Calculations on Sn2S3Se [P3m1] (+2% (0001) biaxial strain) with PBEsol+D3(BJ) yield a theoretical Eg^dir of 0.800 eV.

Calculations on Pb4S2SeTe [Pmm2] (external pressure of 4 GPa) with PBE0@PBE (remark: doubtful: the k-points may have missed a band edge, or a crossing of bands) yield a theoretical Eg^dir of 1.114 eV.

Calculations on Na2HCl [R-3m] (-0.5% biaxial strain in the (10-10) plane) with PBE yield a theoretical Eg^dir of 4.056 eV.

Calculations on PdSeO4 [C2/c] with SCAN yield a theoretical Eg^dir of 1.895 eV.

With HSE06, we obtain for InGaAlP3 [P3m1] (same cell size and shape as InGaAlAs3) a theoretical Eg^dir of 1.469 eV.

With PBE, we obtain for an atomically thin sheet of SnGeSeTe (in-plane uniaxial ε = +1.6%, ⊥ shortest lattice translation, other dimensions kept constant) a theoretical Eg^dir of 0.818 eV.

With HSE06@PBE, we obtain for α-aluminum arsenate (uniaxially strained by +0.8% along [0001]) a theoretical Eg^dir of 5.726 eV.

Calculations on Cd4SSeTe2 [Pm] (at 2 GPa) with PW91 (remark: doubtful: the gap is so narrow that the bands may be crossed or inverted) yield a theoretical Eg^dir of 0.105 eV.

Calculations on SnGeO2 [Cmc21] (external pressure of 1.5 GPa) with HSE06@PBE yield a theoretical Eg^dir of 2.813 eV.

With PW91, we obtain for a sheet of GeBi2Te4 a theoretical Eg^dir of 1.172 eV.

With HSE03, we obtain for GeSi2O6 [C2] a theoretical Eg^dir of 6.564 eV.

Calculations on B4N3P [Pmm2] with HSE06 yield a theoretical Eg^dir of 2.236 eV.

With HSE06@PBE, we obtain for SnZrO3 [R3m] a theoretical Eg^dir of 3.696 eV.

When SiC (cubic, F-43m) is measured, the smallest direct gap is 6.0 eV (300 K). Calculations on 4H-SiC [P63mc] (started as P63mc) with HSE06@PBE yield a theoretical Eg^dir of 4.425 eV.

With PBE0+D3(BJ), we obtain for CaSrTi2O6 [Pmm2] a theoretical Eg^dir of 4.697 eV.

Calculations on LuInGa2O6 [P-3m1] with PBE yield a theoretical Eg^dir of 1.880 eV.